Simulation summary

HSE06 predicts that antimony incorporated on the silicon sublattice (Sb_Si) (site 3 of 4) in monoclinic SnSi2N4 (Pm) (1/8 substitution) has a calculated gap between filled and empty levels of 1.300 eV, a net spin moment of the cell of 1 μB and a largest spin moment on one atom of 0.322 μB.
r2SCAN gives a (11-20)-oriented surface of rhombohedral ordered GeSe0.5Te0.5 (R3m) (8.2 Å slab) a calculated smallest direct gap of 1.177 eV.
HSE06 gives lutetium incorporated on the yttrium sublattice (Lu_Y) in monoclinic Y2ScAlO6 (P21/c) (1/8 substitution) a calculated widest gap near the Fermi level of 6.357 eV and a calculated gap between filled and empty levels of 6.357 eV.
r²SCAN+SOC predicts that orthorhombic LaIrZn (Imma) (remark: doubtful: it relaxed to a cell whose proportions differ from the given one's by over 8%) has a density of states within about 0.4 eV of the Fermi level of 0.620 states/eV per atom.
optB88-vdW predicts that a (110)-oriented surface of cubic Ba2MgSO6 (Fm-3m) (8.2 Å slab) has an electron affinity of 3.6 eV.
PBEsol predicts that hexagonal ordered Sc2In0.5Al0.5 (P-6m2) has a bulk modulus of 74 GPa.
r2SCAN predicts that monoclinic Cd4Zn2S5Te (Cm) has a lattice constant a of 21.42 Å, a lattice constant b of 4.090 Å and a lattice constant c of 6.769 Å.
PBEsol predicts that monoclinic NiV2S4 (C2/m) has a volume of 14 Å³/atom.
HSE06 predicts that neutral yttrium on the palladium site (Y_Pd) (4-fold site) in tetragonal Y2Pd3CuGa4 (P-4m2) (vs. pure elements, 30 atoms/cell) (remark: doubtful: it includes the strain energy of another functional's geometry) has a formation energy of 1.9 eV.
PBEsol predicts that Cd substituting for Ge in α-cristobalite GeO2 (P41212) (6.25% Cd) has a lattice constant a of 4.964 Å, a lattice constant c of 7.301 Å, a mean distance from the doped site to its 4 nearest neighbours of 2.064 Å and a change in volume per atom of 0.782 %.
r²SCAN+SOC predicts that iridium incorporated on the indium sublattice (Ir_In) (6-fold site) in trigonal Ni2In3 (P-3m1) (1/18 substitution) has a density of states within about 0.4 eV of the Fermi level of 0.459 states/eV per atom.
r2SCAN predicts that Pd substituting for Pt (site 3 of 4) in Fe2CoPt3 (P4/mmm) (16.7% Pd) has a density of states within about 0.4 eV of the Fermi level of 0.662 states/eV per atom, a spin polarisation near the Fermi level of -56.93 %, a net spin moment of the cell of 18.66 μB and a largest spin moment on one atom of 3.181 μB.